Simulation summary

Within HSE, Cl on O's site in amorphous InGaZnO4 (cooled at 270 K/ps) (at an O site originally bonded to Ga at 1.82 Å, Ga at 1.84 Å, In at 2.31 Å) (remark: a learned potential made the glass; not checked against measurements; one site in one model; may include the glass's own relaxation; includes a lasting rearrangement of the glass) is found to have a (+/-) charge transition level below the CBM of -0.22 eV.
[Ga(H$_{2}$O)$_{6}$]³⁺(aq) + NCS⁻(aq) ⇌ [Ga(NCS)(H$_{2}$O)$_{5}$]²⁺(aq) + H$_{2}$O (ligand, in any protonation state: thiocyanate) was studied in DLPNO-CCSD(T)/CBS//B3LYP-D4 plus ωB97M-V/SMD solvation with no outer waters (remark: the same calculation in ωB97M-V/SMD missed its lab check; the method's mean absolute error on like measurements is 9.5 log units), where its log10 of the stability constant at 25 °C equals 9.0.
A C atom (bonded to 3 H and C; one of 2 alike) of intact adsorbed acetone on Ir(111), with a quarter layer of O in fcc hollows (2×2) (coverage 0.98 per nm²) was studied in r²SCAN ΔSCF on r²SCAN+rVV10 geometries, where its C 1s core-level binding energy (CLBE, Fermi-level reference, aligned to one measured peak) equals 284.74 eV.
Within transition-state theory on HSE06-D3(BJ)//r²SCAN+rVV10, the etch step (*O)3HfF + H2O(g) → (*O)2HfF(OH)···*OH (H2O adding across the Hf-O back bond; Hf in place of the reacting Si atom) on low-cristobalite SiO$_{2}$(101) carrying 4.9 single silanol (≡Si–OH) sites per nm² (1.63 nm² surface cell) (remark: r2SCAN+rVV10 missed its lab check on barriers) is found to have a log₁₀[r(1 Torr, 250 °C)/s⁻¹] for reaction from the gas phase (r per free site) of 4.0, a log₁₀[r(1 Torr, 600 °C)/s⁻¹] for reaction from the gas phase (r per free site) of 3.4, a log10(k/s⁻¹) for barrier crossing from the adsorbed state at 25 °C of 0.6, a log10(k/s⁻¹) for barrier crossing from the adsorbed state at 250 °C of 6.0 and a log10(k/s⁻¹) for barrier crossing from the adsorbed state at 600 °C of 8.9.
an N dangling bond (backed by two Si and one Ga) near the interface of Si$_{3}$N$_{4}$ on the polar faces of Al$_{0.25}$Ga$_{0.75}$N (1.1 Å into the amorphous Si3N4 from interface 1, the metal face, (0001), of Al0.25Ga0.75N against Si3N4) was studied in HSE (remark: one site in one model; this method missed its lab check), where its +1/0 trap level above the Al$_{0.25}$Ga$_{0.75}$N valence band edge equals 1.51 eV, its E$_{C}$ − E$_{t}$ (+1/0, Al$_{0.25}$Ga$_{0.75}$N) equals 2.21 eV, its thermodynamic transition level ε(+1/0) relative to the valence band maximum of amorphous Si$_{3}$N$_{4}$ equals 0.82 eV, its E$_{CBM}$(a-Si$_{3}$N$_{4}$) − ε(+1/0) equals 3.62 eV, its 0/-1 trap level above the Al$_{0.25}$Ga$_{0.75}$N valence band edge equals 1.74 eV and its E$_{C}$ − E$_{t}$ (0/-1, Al$_{0.25}$Ga$_{0.75}$N) equals 1.98 eV.
Within HSE06 on r²SCAN geometries, an O atom (bonded to 1 In and 3 Zn; 3.15 Å from the defect) at an O vacancy holding one H (charge -1; as H on metal; the missing O was bonded to 4 Zn; nearest metals Zn at 1.8 Å, Zn at 1.9 Å, Zn at 2.4 Å, Zn at 2.6 Å and Zn at 3.2 Å) in non-crystalline In-Zn oxide of metal composition In:Zn = 1:5 (remark: such values missed their lab check; a learned potential made the glass; it may ionize in a larger cell; metals trap two of the electrons, and in HSE06 such forms are almost never as stable as charge +1) is found to have a NQCC C_Q for ¹⁷O of -2.21 MHz.
An H atom (of a hydroxyl; nearest O at 0.969 and 2.54 Å; its O has Ga at 1.99 Å (which has 4 O), Zn at 2.03 Å (4 O), Zn at 2.15 Å (4 O)) at interstitial H (charge +1; as a hydroxyl; nearest metals Ga at 2.4 Å, Zn at 2.4 Å, Zn at 2.6 Å, Ga at 3.2 Å and Zn at 3.4 Å) in In-Ga-Zn oxide (amorphous, 1:3:6 metal atomic ratio) was studied in r²SCAN (remark: such values missed their lab check, which had only other elements; a learned potential made the glass), where its ²H QCC (C_Q) equals 0.294 MHz and its electric field gradient asymmetry parameter equals 0.03.
Within r²SCAN on r²SCAN+rVV10 geometries, a surface Co atom (bonded to 9 Co, and to O of the adsorbate; 0.1 Å above the adsorbate-free surface's top heavy atom; one of 3 alike) beside adsorbed atomic O on bare Co(0001) slab (surface concentration Γ = 1.19 nm⁻²) is found to have an atoms-in-molecules (AIM) charge on Co in the ground state of 0.25 e, a QTAIM charge of Co in the presence of the core hole, including the hole's charge of 0.10 e, a local spin magnetic moment on Co in the ground state of 1.87 μ_B and a local spin moment of Co in the presence of the core hole of 0.56 μ_B.